DFT results

Crystal & Symmetry & System & Functional & Remark & Smallest-magnitude principal value of the ¹¹⁵In hyperfine tensor [MHz] & Indium-115 hyperfine tensor eigenvalue with the second-largest absolute value [MHz] & Largest-magnitude principal value of the ¹¹⁵In hyperfine tensor [MHz] \\
\hline
bixbyite In2O3 & Ia-3 & Mg on In's site next to Zr on In's site, charge +1, spin 1/2, on the In site with 6 O at a mean 2.18 Å and the In site with 6 O at a mean 2.19 Å, about C1 symmetry, nucleus: In with 6 O at 2.12 to 2.32 Å, 4.82 Å from the atom with the most spin & HSE06 hybrid DFT & the isotropic part lacks core polarization & -52.7 & -56.8 & -57.1 \\
hexagonal GaN & - & complex formed by In substituting for Ga and the Ga vacancy ($\mathrm{In_{Ga}}$–$\mathrm{V_{Ga}}$), charge 0, spin 3/2, about Cs symmetry, nucleus: In with 4 N at 2.06 to 2.15 Å, part of the defect, 3.22 Å from the atom with the most spin & HSE06 hybrid DFT & the isotropic part lacks core polarization & -23.6 & -25.6 & -26.2 \\